At the transition-state theory on r2SCAN+rVV10 level, a Fe adatom on Ir(100) (remark: this method missed its lab check on barriers; the prefactor is assumed, and may be tenfold off) shows a kex per path, adatom ↔ surface atom (T = 25 °C) of 2.1e-13 s⁻¹, a kex per path, adatom ↔ surface atom (T = 100 °C) of 2.6e-08 s⁻¹, a kex per path, adatom ↔ surface atom (T = 250 °C) of 0.016 s⁻¹ and a kex per path, adatom ↔ surface atom (T = 400 °C) of 27 s⁻¹.
At the transition-state theory on PBEsol with r2SCAN+rVV10's prefactor level, a Sn adatom on W(100) (remark: the same calculation in r2SCAN+rVV10 missed its lab check on barriers; the prefactor is assumed, and may be tenfold off) shows a kex per path, adatom ↔ surface atom (T = 25 °C) of 6.7e-17 s⁻¹, a kex per path, adatom ↔ surface atom (T = 100 °C) of 4.2e-11 s⁻¹, a kex per path, adatom ↔ surface atom (T = 250 °C) of 0.00017 s⁻¹ and a kex per path, adatom ↔ surface atom (T = 400 °C) of 0.76 s⁻¹.
At the transition-state theory on PBEsol with r2SCAN+rVV10's prefactor level, a lone Pt atom adsorbed on Cu(110) with both in-plane lattice constants expanded by 3% (remark: not checked against measurements; the adatom is metastable, as it's lower once it enters or rearranges the surface; the prefactor is assumed, and may be tenfold off) shows a kex per path, adatom ↔ surface atom (T = 25 °C) of 480000 s⁻¹, a kex per path, adatom ↔ surface atom (T = 100 °C) of 1e+07 s⁻¹, a kex per path, adatom ↔ surface atom (T = 250 °C) of 3.2e+08 s⁻¹ and a kex per path, adatom ↔ surface atom (T = 400 °C) of 2.2e+09 s⁻¹.
At the transition-state theory on PBEsol level, a lone Co atom adsorbed on Al(111) with both in-plane lattice constants expanded by 3% (remark: not checked against measurements; the adatom is metastable, as it's lower once it enters or rearranges the surface; it's partly embedded in the top layer; the prefactor is assumed, and may be tenfold off; only a scale, as the barrier is under 3 kT) shows a kex per path, adatom ↔ surface atom (T = 25 °C) of 6.2e+12 s⁻¹, a kex per path, adatom ↔ surface atom (T = 100 °C) of 7.8e+12 s⁻¹, a kex per path, adatom ↔ surface atom (T = 250 °C) of 1.1e+13 s⁻¹ and a kex per path, adatom ↔ surface atom (T = 400 °C) of 1.4e+13 s⁻¹.
According to transition-state theory on RPBE with r2SCAN+rVV10's prefactor, a V adatom on Au(100) (remark: the same calculation in r2SCAN+rVV10 missed its lab check on barriers; the prefactor is assumed, and may be tenfold off) has a kex per path, adatom ↔ surface atom (T = 25 °C) of 1.7e+11 s⁻¹.
At the transition-state theory on RPBE with PBEsol's prefactor level, a single Co adatom on two layers of pseudomorphic Cu on Rh(111) (remark: not checked against measurements; the added element's arrangement is assumed; the prefactor is assumed, and may be tenfold off) shows a kex per path, adatom ↔ surface atom (T = 25 °C) of 2.3 s⁻¹, a kex per path, adatom ↔ surface atom (T = 100 °C) of 620 s⁻¹, a kex per path, adatom ↔ surface atom (T = 250 °C) of 370000 s⁻¹ and a kex per path, adatom ↔ surface atom (T = 400 °C) of 1.3e+07 s⁻¹.
According to transition-state theory on RPBE with r2SCAN+rVV10's prefactor, a single Si adatom on Ta(100) (remark: the same calculation in r2SCAN+rVV10 missed its lab check on barriers; the prefactor is assumed, and may be tenfold off) has a kex per path, adatom ↔ surface atom (T = 25 °C) of 2.2e-27 s⁻¹, a kex per path, adatom ↔ surface atom (T = 100 °C) of 1.9e-19 s⁻¹, a kex per path, adatom ↔ surface atom (T = 250 °C) of 2.3e-10 s⁻¹ and a kex per path, adatom ↔ surface atom (T = 400 °C) of 2.4e-05 s⁻¹.
According to transition-state theory on PBEsol with r2SCAN+rVV10's prefactor, a single W adatom on Mo(110) with Mg in a quarter of its top layer (remark: not checked against measurements; the added element's arrangement is assumed; the prefactor is assumed, and may be tenfold off) has a kex per path, adatom ↔ surface atom (T = 25 °C) of 6.5e-24 s⁻¹, a kex per path, adatom ↔ surface atom (T = 100 °C) of 1.1e-16 s⁻¹, a kex per path, adatom ↔ surface atom (T = 250 °C) of 1.9e-08 s⁻¹ and a kex per path, adatom ↔ surface atom (T = 400 °C) of 0.00071 s⁻¹.
At the transition-state theory on r2SCAN+rVV10 level, a Ni adatom on Ag(100) (remark: this method missed its lab check on barriers; the prefactor is assumed, and may be tenfold off) shows a kex per path, adatom ↔ surface atom (T = 25 °C) of 30000 s⁻¹, a kex per path, adatom ↔ surface atom (T = 100 °C) of 1.3e+06 s⁻¹, a kex per path, adatom ↔ surface atom (T = 250 °C) of 9.6e+07 s⁻¹ and a kex per path, adatom ↔ surface atom (T = 400 °C) of 1e+09 s⁻¹.
According to transition-state theory on RPBE with PBEsol's prefactor, a single Co adatom on the Ru_0.75Ge_0.25 top layer of Ru(0001) (remark: not checked against measurements; the added element's arrangement is assumed; the prefactor is assumed, and may be tenfold off) has a kex per path, adatom ↔ surface atom (T = 25 °C) of 61 s⁻¹, a kex per path, adatom ↔ surface atom (T = 100 °C) of 8800 s⁻¹, a kex per path, adatom ↔ surface atom (T = 250 °C) of 2.5e+06 s⁻¹ and a kex per path, adatom ↔ surface atom (T = 400 °C) of 5.9e+07 s⁻¹.
According to transition-state theory on RPBE with PBEsol's prefactor, a single Ge adatom on Pd(100) (remark: the same calculation in r2SCAN+rVV10 missed its lab check on barriers; the program warned about an electronic state; the slab's magnetism may be an artefact; the prefactor is assumed, and may be tenfold off) has a kex per path, adatom ↔ surface atom (T = 25 °C) of 1100 s⁻¹, a kex per path, adatom ↔ surface atom (T = 100 °C) of 99000 s⁻¹, a kex per path, adatom ↔ surface atom (T = 250 °C) of 1.6e+07 s⁻¹ and a kex per path, adatom ↔ surface atom (T = 400 °C) of 2.6e+08 s⁻¹.